{"formula": "C at the Ru(0001)/Ti(0001) coincidence interface", "case": "1 solute per 1.01 nm², 16:13 surface unit cell match, twist angle 13.9°, Ti strain 2.2% and 2.2%", "xc": "DFT-PBEsol", "remark": "the same calculation in r2SCAN missed its lab check; an idealized interface, with no sites tried inside the Ti; a lower, rearranged form isn't counted; the conductor would break within itself first", "Rice-Wang embrittlement energy per solute atom, signed negative for embrittlers and positive for cohesion enhancers, solute ending up on the Ru fracture surface [eV]": 0.47}
{"formula": "Si27C18O45H54 model of organosilicate glass (SiCOH) with a methyl-to-silicon ratio of 2:3", "case": "reaction Si-O + NH3 → Si-NH2 + H-O of one molecule with one Si-O bond, at one 1.63 Å bond picked for a low product, with the attacked Si bonded to 3 O and 1 C, and the leaving O to 2 Si at an angle of 138° to the bond, with the molecule beside it, before it reacts", "xc": "r²SCAN+rVV10", "remark": "the glass is a bond-switching model", "QTAIM charge of the attacked Si center [e]": 3.13, "Bader charge on the leaving O atom [e]": -1.64, "QTAIM charge of the molecule's N atom [e]": -1.32, "Bader charge on the transferred H atom [e]": 0.45}
{"formula": "bare Ru(0001)", "case": "reaction [CH3O3S]* + HfCl4 → Cl* + [CH3O3S]HfCl3* at a full inhibitor layer of methanesulfonic acid (bound by MeSO3H → CH3SO3* + ½ H2; 5.7 per nm²), 1.57 nm² cell", "xc": "r²SCAN+rVV10", "remark": "not checked against measurements; the top may be a constrained point on the way into the layer", "ETS relative to the separated reactants [eV]": -0.16}
{"formula": "TiN(100) (clean surface)", "case": "MoF6 adsorbed on a full inhibitor layer of ethanol (bound by EtOH → C2H5O* + ½ H2; 6.7 per nm²), at a gas pressure of 10 Pa, in a 1.78 nm² simulation cell", "xc": "transition-state theory on optB88-vdW//r²SCAN+rVV10", "remark": "not checked against measurements; each molecule is taken to wait as the bound ion; it binds more strongly between the inhibitors; its electronic state is in doubt; the adsorbed precursor is ionized, so this holds only at about one per cell; with estimated vibrations", "log10(equilibrium coverage) of the molecularly adsorbed species at 400 °C, as a fraction of sites and with reactions neglected": -1.0}
{"formula": "reaction SiH* → H* + Si* on Si-terminated HfSi(210) (axes b < c < a)", "xc": "rev-vdW-DF2", "remark": "this method missed its lab check", "energy barrier for the surface reaction from the adsorbed initial state [eV]": 0.29}
{"formula": "Si on Ru's site in a stack of amorphous HfO2 between Ru(0001) electrodes", "case": "interface 1, electrode-side interfacial plane, coordination 1 Hf + 9 Ru, 10.5×10^13 cm^-2", "xc": "DFT-PBEsol", "remark": "one site in one model; not checked against measurements", "energy of formation with respect to silicon and hexagonal close-packed ruthenium, evaluated at the electrode Fermi level [eV]": -1.57}
{"formula": "bare a-InGaZnO4", "case": "Cl atom (in Cl5Si2; bonded to Si; one of 4 alike) of reacted Si2Cl6 (split into Cl5Si2 (on O and Zn) and Cl (on Ga)), surface coverage 0.86 nm⁻²", "xc": "r²SCAN on r²SCAN+rVV10 geometries", "remark": "one small patch, and a learned potential made the glass; other products may be lower", "Cl Bader charge (ground state) [e]": -0.75, "Bader charge on Cl in the core-hole state, including the charge of the hole [e]": 0.00, "adsorbate's uptake of Bader electrons in response to core ionisation (overstates the charge transfer)": 0.13, "range of initial-state Cl 2p3/2 core-level shifts among like atoms (max − min) [eV]": 0.45}
{"formula": "hydroxylated m-HfO2(-111) with terminal and bridging OH coverages of 2.3 and 2.3 nm⁻²", "case": "C atom (bonded to H and 2 C, and to Hf of the surface) of intact adsorbed MgCp2, surface coverage 0.76 nm⁻²", "xc": "PBEsol ΔSCF on r²SCAN+rVV10 geometries", "remark": "not checked against measurements; partly dissociated, with a bond stretched by over 18%", "C 1s CLS (zero at C attached to H, 2 C and Mg in gas-phase Mg(Cp)2) [eV]": -1.51}
{"formula": "gaseous TaF(OH)", "case": "name: fluoro(hydroxo)tantalum", "xc": "ωB97M-V//ωB97X-D3(BJ)", "remark": "the doublet is spin-contaminated, so the true gap may differ much; a ground state's spin is unsure", "ΔE_elec (doublet − quartet) [eV]": -0.16}
{"formula": "2H-molybdenum(IV) sulfide", "sg": "No. 194", "case": "carbon-on-molybdenum substitution", "xc": "r²SCAN+rVV10", "remark": "this charge state isn't settled", "net atomic charge of C from Bader analysis, defect charge state 0 [e]": -0.28}
{"formula": "cubic diamond (carbon)", "case": "substitutional gold", "xc": "DD-RSH-CAM", "most positive thermodynamically stable charge state [e]": 2, "lowest stable net charge [e]": -2}
{"formula": "tantalum metal (Ta)", "sg": "No. 229", "case": "freestanding 1.81-nm-thick (111)-oriented thin film, 19 ML thick", "xc": "DFT (r2SCAN)", "remark": "magnetic here, unlike the bulk, perhaps spuriously; functionals differ widely on its moments", "electronic density of states at the Fermi energy, N(EF) [states/(eV atom)]": 1.02}